Q: What does LDA give for Cd in Cu at 600 °C and −0.8 GPa (remark: positive pressure is hydrostatic tension)?
A: The migration barrier for solute–vacancy exchange is 0.495 eV and the log10 of the solute diffusion coefficient in cm²/s is -13.60.

Task: estimate the PBEsol result for Zr in the Al matrix at +1.5 GPa and a temperature of 550 °C (remark: positive pressure is hydrostatic tension).
Answer: migration barrier for solute–vacancy exchange 1.04 eV and attempt frequency ν$_{0}$ 5.48 THz